First-principles data

1. Co1 Pt3 Sc4 [Pmmm, No. 47], neutral platinum vacancy: DFT-r2SCAN change in net spin moment caused by a single vacancy 0.00 Bohr magnetons
2. W3TeO12 [P1], neutral O vacancy: DFT-r2SCAN change in net spin moment caused by a single vacancy 0.00 Bohr magnetons
3. GdScO3 [Pnma], neutral Gd vacancy: DFT-r2SCAN change in net spin moment caused by a single vacancy 6 Bohr magnetons
4. Cu3Au4 [I4/mmm], neutral Cu vacancy: DFT-r2SCAN change in net spin moment caused by a single vacancy 0.00 Bohr magnetons
5. Au1 Cd2 Mg1 [I4/mmm, No. 139], neutral magnesium vacancy: DFT-r2SCAN change in net spin moment caused by a single vacancy 0.00 Bohr magnetons
6. Ag2 O6 P1 V1 [C2/m, No. 12], neutral silver vacancy: DFT-r2SCAN change in net spin moment caused by a single vacancy 0.99 Bohr magnetons
7. Ba4Sb2O [I4mm], neutral Ba vacancy: r²SCAN+rVV10 change in net spin moment caused by a single vacancy 0.00 Bohr magnetons
8. Co2 Mn5 [R-3m, No. 166], neutral cobalt vacancy: DFT-r2SCAN change in net spin moment caused by a single vacancy 0.64 Bohr magnetons
9. Be4 Cd1 Te5 [I-4m2, No. 119], neutral tellurium vacancy: r²SCAN+rVV10 change in net spin moment caused by a single vacancy 0.00 Bohr magnetons
10. Mo1 N1 Ta1 [P4/nmm, No. 129], neutral nitrogen vacancy: DFT-r2SCAN change in net spin moment caused by a single vacancy 0.00 Bohr magnetons
11. AlVO3 [R-3], neutral V vacancy: r²SCAN+U change in net spin moment caused by a single vacancy 1 Bohr magnetons
12. AgPS [Pnma], neutral Ag vacancy: DFT-r2SCAN change in net spin moment caused by a single vacancy 0.00 Bohr magnetons
13. B1 N2 Ti4 [Cmcm, No. 63], neutral nitrogen vacancy: DFT-r2SCAN change in net spin moment caused by a single vacancy 0.00 Bohr magnetons
14. Ba1 Ge1 O9 Si2 Ti1 [Ama2, No. 40], neutral oxygen vacancy: DFT-r2SCAN change in net spin moment caused by a single vacancy 0.00 Bohr magnetons
15. Hf1 O1 S1 [P4/nmm, No. 129], neutral hafnium vacancy: DFT-r2SCAN change in net spin moment caused by a single vacancy 0.00 Bohr magnetons
16. Rh1 Sn1 Th1 [P-62m, No. 189], neutral thorium vacancy: DFT-r2SCAN change in net spin moment caused by a single vacancy 0.00 Bohr magnetons
17. Sc2W3O12 [Pbcn], neutral W vacancy: DFT-r2SCAN change in net spin moment caused by a single vacancy 2 Bohr magnetons
18. Sc2Hf3N4 [P-3m1], neutral N vacancy: DFT-r2SCAN change in net spin moment caused by a single vacancy 0.53 Bohr magnetons
19. Lu2ZrO5 [Cmcm], neutral Lu vacancy: DFT-r2SCAN change in net spin moment caused by a single vacancy 1 Bohr magnetons
20. Al2 Te6 Zn3 [C2, No. 5], neutral aluminum vacancy: r²SCAN+rVV10 change in net spin moment caused by a single vacancy 1 Bohr magnetons
21. Ba3 Ga4 O9 [P-1, No. 2], neutral oxygen vacancy: DFT-r2SCAN change in net spin moment caused by a single vacancy 0.00 Bohr magnetons
22. LaGaTe2 [P21/m], neutral Ga vacancy: r²SCAN+rVV10 change in net spin moment caused by a single vacancy 0.00 Bohr magnetons
23. Al1 Er2 Te1 [Cmcm, No. 63], neutral aluminum vacancy: DFT-r2SCAN (remark: 4f moments left out) change in net spin moment caused by a single vacancy 0.00 Bohr magnetons
24. Al5 As3 Se3 [Pmm2, No. 25], neutral selenium vacancy: DFT-r2SCAN change in net spin moment caused by a single vacancy 0.00 Bohr magnetons